- ZnTe (F-43m), As on Te's site: DD-RSH-CAM (remark: this charge state isn't settled) shortest As–Zn separation, defect charge 0 2.40 Å, off-centre displacement of the As atom at charge 0 0.03 Å
- zinc(II) oxide (ZnO), As_O: DD-RSH-CAM shortest As–Zn separation, defect charge -1 2.27 Å, off-centre displacement of the As atom at charge -1 0.07 Å